Calculated properties

According to BEEF-vdW on rescaled rev-vdW-DF2 geometries, Sn_Si in CoSi2(110) (Co/Si-terminated, site depth 1.9 Å) (remark: the same calculation in rev-vdW-DF2 missed its lab check on pure metals) has a substitution energy referenced to solid α-Sn and solid Si of 1.62 eV and an impurity segregation energy, E(this site) − E(same site type 3.8 Å deep) of -0.10 eV. At the r2SCAN+rVV10 on rescaled rev-vdW-DF2 geometries level, Ta in place of one Ti atom 4.5 Å below the Ti(0001) surface (remark: the same calculation in rev-vdW-DF2 missed its lab check on pure metals; magnetic, but relaxed without spin) shows an energy to replace one titanium atom with tantalum using the elemental solids as reservoirs of 0.32 eV. According to BEEF-vdW on rescaled rev-vdW-DF2 geometries, I substituting for one Al atom at a depth of 2.1 Å in Al/Ni-terminated NiAl(110) (remark: the same calculation in rev-vdW-DF2 missed its lab check on pure metals) has an I_Al defect formation energy with chemical potentials fixed by gas-phase HI minus ½ H2 for I and the elemental solid for Al of 4.41 eV and an impurity segregation energy, E(this site) − E(same site type 4.2 Å deep) of -0.28 eV. At the RPBE on rescaled rev-vdW-DF2 geometries level, F substituting for one Ni atom at a depth of 0.5 Å in Ni/Si-terminated NiSi(111) (indexed with b < a < c, F off-site after relaxation) (remark: the same calculation in rev-vdW-DF2 missed its lab check on pure metals; a host atom moved far off its site; metastable, as the impurity lies lower away from the site) shows a ΔE_sub for μ(F) = E(HF gas) − ½ E(H2 gas) and μ(Ni) = E(FM solid Ni) of 0.37 eV and an impurity segregation energy, E(this site) − E(same site type 4.0 Å deep) of -3.09 eV. At the rev-vdW-DF2 level, B substituting for one Al atom at a depth of 4.9 Å in Al/Sc-terminated Al3Sc(111) (remark: this method missed its lab check on pure metals) shows a substitution energy of B for Al (B referenced to gas-phase BH3 minus 3/2 H2, Al to solid Al) of 0.97 eV. At the PBEsol on r2SCAN geometries level, substitutional Ge on the Ti site in amorphous TiN (avg. over sites) (remark: not checked against measurements; a learned potential made the glass) shows an E_sub (vs. bulk Ge and bulk Ti) of 4.11 eV. According to r2SCAN+rVV10 on rescaled rev-vdW-DF2 geometries, Mo substituting for one Al atom at a depth of 4.3 Å in Al/Rh-terminated RhAl(110) (remark: the same calculation in rev-vdW-DF2 missed its lab check on pure metals) has an energy to replace one aluminum atom with molybdenum using the elemental solids as reservoirs of 3.73 eV. According to RPBE on rescaled rev-vdW-DF2 geometries, Al-terminated γ-TiAl(110) with one Al atom replaced by N at a depth of 5.5 Å (Miller indices refer to the four-atom cell, N relaxes away from the lattice site) (remark: the same calculation in rev-vdW-DF2 missed its lab check on pure metals) has a substitution energy of N for Al (N referenced to gas-phase NH3 minus 3/2 H2, Al to solid Al) of 1.19 eV. At the BEEF-vdW on rescaled rev-vdW-DF2 geometries level, Br_Mo in MoSi2(112) (tetragonal, Si-terminated, site depth 5.0 Å) (remark: the same calculation in rev-vdW-DF2 missed its lab check on pure metals; metastable, as a structure with a displaced host atom lies lower) shows a Br_Mo defect formation energy with chemical potentials fixed by gas-phase HBr minus ½ H2 for Br and the elemental solid for Mo of 7.65 eV. According to rev-vdW-DF2, substitutional Cu on one Si site 4.4 Å below the Si-terminated (112) surface of tetragonal WSi2 (remark: this method missed its lab check on pure metals) has an energy to replace one silicon atom with copper using the elemental solids as reservoirs of 1.53 eV. According to BEEF-vdW on rescaled rev-vdW-DF2 geometries, a single Ga-for-Ni substitution (site depth 3.8 Å) in Ni-terminated δ-Ni2Si(100) (indexed with b < a < c, Ga off-site after relaxation) (remark: the same calculation in rev-vdW-DF2 missed its lab check on pure metals; the clean slab may be magnetic; a host atom moved far off its site) has a Ga-for-Ni substitutional energy with μ(Ga) = E(GaH3, gas) − (3/2)E(H2, gas) and μ(Ni) = E(FM bulk Ni) per atom of -0.01 eV. According to rev-vdW-DF2, one Ru atom filling a single Sc vacancy in the top atomic layer of the Sc-terminated (010) facet of ScSi (axes c < a < b) (remark: this method missed its lab check on pure metals) has an energy to replace one scandium atom with ruthenium using the elemental solids as reservoirs of 1.36 eV.